{"compound": "Sc2TeSe", "space_group": "P4/mmm, tetragonal", "method": "DFT-PBEsol", "average DOS within approximately ±0.4 eV of the Fermi level [states/eV per atom]": 0.693, "energy of mixing ΔE_mix (reference states: ScSe and ScTe, both in space group Fm-3m) [meV per atom]": 65.25}
{"compound": "La2Pd6Zn", "space_group": "P-3m1, trigonal", "system": "neutral B interstitial defect, simulation box of 27 atoms", "method": "r2SCAN+SOC", "average DOS within approximately ±0.4 eV of the Fermi level [states/eV per atom]": 0.304}
{"compound": "MgZrPtPd", "space_group": "F-43m, cubic", "system": "(110) slab, slab thickness = 11.4 Å", "method": "DFT-PBEsol", "computed band gap [eV]": 0.00}
{"compound": "Ga6Al2P3As5", "space_group": "Pm, monoclinic", "system": "neutral As-on-Al antisite (site 2 of 2), simulation box of 32 atoms", "method": "DD-r2SCANH", "computed largest spacing between adjacent energy levels near the Fermi level [eV]": 0.506, "computed highest occupied to lowest unoccupied eigenvalue gap [eV]": 0.506}
{"compound": "BaLa3", "space_group": "P4/mmm, tetragonal", "system": "(110) slab, slab thickness = 13.1 Å", "method": "HISS", "remark": "doubtful: it includes the strain energy of another functional's geometry", "surface energy per unit area [J m-2]": 0.53}
{"compound": "Al4Hf2ZrC6", "space_group": "R3m, rhombohedral", "system": "neutral Zr-on-Hf antisite (site 1 of 2), simulation box of 52 atoms", "method": "DFT-PBEsol", "average DOS within approximately ±0.4 eV of the Fermi level [states/eV per atom]": 0.139}
{"compound": "Pd4Au3", "space_group": "Immm, orthorhombic", "method": "r2SCAN+D3(BJ)-ATM", "remark": "doubtful: it includes the strain energy of another functional's geometry", "E_f [eV per atom]": -0.09}
{"compound": "TlAsTe2", "space_group": "R3m, rhombohedral", "system": "(11-20) slab, slab thickness = 10.4 Å", "method": "r2SCAN+rVV10", "computed minimum vertical band gap [eV]": 1.046}
{"compound": "Sb6S4Te5", "space_group": "C2/m, monoclinic", "system": "free-standing 2D crystal, 1L nanosheet", "method": "HSE06+D3", "cleavage energy Ecl [J m-2]": 0.23}
{"compound": "Ti4TaAl5", "space_group": "P4/mmm, tetragonal", "system": "(110) slab, slab thickness = 7.9 Å", "method": "r2SCAN+SOC", "average DOS within approximately ±0.2 eV of the Fermi level [states/eV per atom]": 0.887}
{"compound": "Sc3Ga2N5", "space_group": "Immm, orthorhombic", "system": "(001) slab, slab thickness = 7.7 Å", "method": "DFT-HSE06", "avg. NN distance rNN [Å]": 2.084, "slab thickness between the outermost nuclei [Å]": 5.967, "shortest interatomic distance [Å]": 2.035}
{"compound": "ZrTe", "system": "film with its surfaces parallel to the (110) planes, ~10 Å thick", "method": "DFT-PBEsol", "lattice parameter along the a axis [Å]": 6.935, "b [Å]": 8.231, "avg. NN distance rNN [Å]": 2.822, "geometric thickness (center to center of the outermost atoms) [Å]": 9.958}
{"compound": "Sc4Te4Se", "space_group": "C2/m, monoclinic", "system": "(110) slab, slab thickness = 7.5 Å", "method": "SG4", "computed band gap [eV]": 0.00}
{"compound": "Mg4IrRh3", "space_group": "R-3m, rhombohedral", "system": "(10-10) slab, slab thickness = 6.3 Å", "method": "DFT-HSE06", "electron work function [eV]": 4.07}
{"compound": "Ba2CaMg3", "space_group": "P4/mmm, tetragonal", "system": "substitutional La impurity at the Ca site, 1 of 4 replaced", "method": "DFT-HSE06", "substitutional energy [eV]": -0.20}
{"compound": "ZrTa2MoS8", "space_group": "Pmm2, orthorhombic", "method": "r2SCAN+D3(BJ)", "E_f [eV per atom]": -1.28}